First-principles data

amorphous gallium-zinc oxide (1:5 Ga:Zn), Ga atom (bonded to 4 O; to 5 O without the defect; 2.33 Å from the defect) at an O vacancy (charge 0; the missing O was bonded to 1 Ga and 3 Zn; nearest metals Zn at 1.3 Å, Zn at 1.6 Å, Zn at 1.8 Å, Ga at 2.3 Å and Zn at 3.3 Å)
functional: HSE06 on r²SCAN geometries
remark: such values missed their lab check; a learned potential made the glass; the sign means little, as η is near 1
quadrupole interaction constant C_Q of the ⁷¹Ga nucleus: 11.5 MHz

amorphous indium-gallium oxide (3:1 In:Ga), Ga atom (bonded to 4 O; 3.21 Å from the defect) at interstitial H (charge -1; as H on metal; nearest metals Ga at 1.5 Å, Ga at 3.0 Å, In at 3.0 Å, Ga at 3.1 Å and Ga at 3.2 Å)
functional: HSE06 on r²SCAN geometries
remark: such values missed their lab check; a learned potential made the glass; usually not the lowest form at this charge
quadrupole interaction constant C_Q of the ⁷¹Ga nucleus: 19.6 MHz

amorphous indium-gallium oxide (1:2 In:Ga), Ga atom (bonded to 4 O; to 5 O without the defect; 2.62 Å from the defect) at interstitial H (charge -1; as a hydroxyl; nearest metals Ga at 2.3 Å, Ga at 2.6 Å, Ga at 2.7 Å, In at 2.8 Å and Ga at 3.1 Å)
functional: LAK on r²SCAN geometries
remark: such values missed their lab check; a learned potential made the glass; metals trap two of the electrons, and in HSE06 such forms are almost never as stable as charge +1; includes a lasting rearrangement of the glass
quadrupole interaction constant C_Q of the ⁷¹Ga nucleus: 33.8 MHz

a-InGaZnO (In:Ga:Zn = 1:2:1), Ga atom (bonded to 4 O; 2.77 Å from the defect) at interstitial H (charge +1; as a hydroxyl; nearest metals Zn at 2.4 Å, Ga at 2.4 Å, In at 2.4 Å, Ga at 2.8 Å and In at 2.8 Å)
functional: DFT-r2SCAN
remark: such values missed their lab check; a learned potential made the glass
quadrupole interaction constant C_Q of the ⁷¹Ga nucleus: -11.8 MHz
electric field gradient asymmetry parameter: 0.22

a-InGaZnO (In:Ga:Zn = 1:1:2), Ga atom (bonded to 4 O at 1.83 to 1.86 Å), quenched, defect-free, sample ID 6
functional: r²SCAN with semicore states
remark: such values missed their lab check; a learned potential made the glass
quadrupole interaction constant C_Q of the ⁷¹Ga nucleus: -15.9 MHz

Ga2O3 (amorphous), Ga atom (bonded to 4 O; 3.95 Å from the defect) at an O vacancy (charge 0; the missing O was bonded to 3 Ga; nearest metals Ga at 1.3 Å, Ga at 1.7 Å, Ga at 2.4 Å, Ga at 3.3 Å and Ga at 3.7 Å)
functional: HSE06 on r²SCAN geometries
remark: such values missed their lab check; a learned potential made the glass
quadrupole interaction constant C_Q of the ⁷¹Ga nucleus: 9.6 MHz

InGaZnO4 (amorphous), Ga atom (bonded to 5 O; 3.12 Å from the defect) at an O vacancy holding two H (charge +2; as one H on metal and a hydroxyl; the missing O was bonded to 2 Ga and 1 Zn; nearest metals Ga at 2.0 Å, Zn at 2.1 Å, Ga at 2.5 Å, Ga at 3.1 Å and In at 3.4 Å)
functional: HSE06 on r²SCAN geometries
remark: such values missed their lab check; a learned potential made the glass
quadrupole interaction constant C_Q of the ⁷¹Ga nucleus: -13.2 MHz

a-InGaZnO (In:Ga:Zn = 1:3:2), Ga atom (bonded to 4 O; 2.76 Å from the defect) at an O vacancy holding two H (charge +2; as one H on metal and a hydroxyl; the missing O was bonded to 1 Ga and 3 Zn; nearest metals Ga at 1.7 Å, Zn at 2.1 Å, Zn at 2.2 Å, Zn at 2.7 Å and Ga at 3.0 Å)
functional: HSE06 on r²SCAN geometries
remark: such values missed their lab check; a learned potential made the glass; includes a lasting rearrangement of the glass
quadrupole interaction constant C_Q of the ⁷¹Ga nucleus: -12.4 MHz

a-InGaZnO (In:Ga:Zn = 2:1:2), Ga atom (bonded to 5 O at 1.85 to 2.02 Å), quenched, defect-free, sample ID 3
functional: LAK on r²SCAN geometries
remark: such values missed their lab check; a learned potential made the glass; the sign means little, as η is near 1
quadrupole interaction constant C_Q of the ⁷¹Ga nucleus: -11.0 MHz

amorphous gallium-zinc oxide (2:1 Ga:Zn), Ga atom (bonded to 5 O at 1.85 to 1.99 Å), quenched, defect-free, sample ID 2
functional: HSE06 on r²SCAN geometries
remark: such values missed their lab check; a learned potential made the glass
quadrupole interaction constant C_Q of the ⁷¹Ga nucleus: 19.3 MHz

a-InGaZnO (In:Ga:Zn = 4:2:3), Ga atom (bonded to 5 O; 3.98 Å from the defect) at an O vacancy holding two H (charge +2; as one H on metal and a hydroxyl; the missing O was bonded to 3 In; nearest metals In at 2.0 Å, In at 2.2 Å, In at 2.2 Å, Ga at 3.0 Å and Zn at 3.1 Å)
functional: HSE06 on r²SCAN geometries
remark: such values missed their lab check; a learned potential made the glass
quadrupole interaction constant C_Q of the ⁷¹Ga nucleus: 15.9 MHz

amorphous In-Ga oxide (In:Ga = 1:1), Ga atom (bonded to 5 O at 1.87 to 2.01 Å), defect-free, quenched sample 1
functional: HSE06 on r²SCAN geometries
remark: such values missed their lab check; a learned potential made the glass
quadrupole interaction constant C_Q of the ⁷¹Ga nucleus: 16.2 MHz

amorphous In-Ga-Zn oxide (In:Ga:Zn = 1:3:6), Ga atom (bonded to 4 O; 2.53 Å from the defect) at interstitial H (charge -1; as H on metal; nearest metals Ga at 1.6 Å, Zn at 1.9 Å, Ga at 2.5 Å, Zn at 3.2 Å and Zn at 3.5 Å)
functional: LAK on r²SCAN geometries
remark: such values missed their lab check; a learned potential made the glass; usually not the lowest form at this charge
quadrupole interaction constant C_Q of the ⁷¹Ga nucleus: 12.6 MHz

a-InGaZnO (In:Ga:Zn = 4:1:1), Ga atom (bonded to 5 O at 1.86 to 2.20 Å), quenched, defect-free, sample ID 1
functional: r²SCAN with semicore states
remark: such values missed their lab check; a learned potential made the glass
quadrupole interaction constant C_Q of the ⁷¹Ga nucleus: 24.6 MHz

a-InGaZnO (In:Ga:Zn = 3:1:1), Ga atom (bonded to 5 O; 3.38 Å from the defect) at interstitial H (charge -1; as a hydroxyl; nearest metals Ga at 2.5 Å, In at 2.7 Å, In at 3.0 Å, In at 3.0 Å and In at 3.3 Å)
functional: DFT-r2SCAN
remark: such values missed their lab check; a learned potential made the glass; it may ionize in a larger cell; metals trap two of the electrons, and in HSE06 such forms are almost never as stable as charge +1; includes a lasting rearrangement of the glass
quadrupole interaction constant C_Q of the ⁷¹Ga nucleus: -11.5 MHz
electric field gradient asymmetry parameter: 0.41

amorphous gallium-zinc oxide (5:1 Ga:Zn), Ga atom (bonded to 5 O; to 4 O without the defect; 3.09 Å from the defect) at interstitial H (charge +1; as a hydroxyl; nearest metals Ga at 2.3 Å, Ga at 2.4 Å, Ga at 2.5 Å, Ga at 2.5 Å and Ga at 3.1 Å)
functional: DFT-r2SCAN
remark: such values missed their lab check; a learned potential made the glass
quadrupole interaction constant C_Q of the ⁷¹Ga nucleus: 9.4 MHz
electric field gradient asymmetry parameter: 0.66

amorphous In-Ga-Zn oxide (In:Ga:Zn = 2:2:1), Ga atom (bonded to 4 O; 3.03 Å from the defect) at interstitial H (charge -1; as a hydroxyl; nearest metals In at 2.6 Å, In at 2.8 Å, In at 2.9 Å, Ga at 3.0 Å and In at 3.1 Å)
functional: DFT-r2SCAN
remark: such values missed their lab check; a learned potential made the glass; the structure isn't a minimum in HSE06; metals trap two of the electrons, and in HSE06 such forms are almost never as stable as charge +1; includes a lasting rearrangement of the glass
quadrupole interaction constant C_Q of the ⁷¹Ga nucleus: 12.1 MHz
electric field gradient asymmetry parameter: 0.47

a-InGaZnO (In:Ga:Zn = 1:4:1), Ga atom (bonded to 4 O at 1.80 to 2.00 Å), quenched, defect-free, sample ID 2
functional: LAK on r²SCAN geometries
remark: such values missed their lab check; a learned potential made the glass; the sign means little, as η is near 1
quadrupole interaction constant C_Q of the ⁷¹Ga nucleus: -25.6 MHz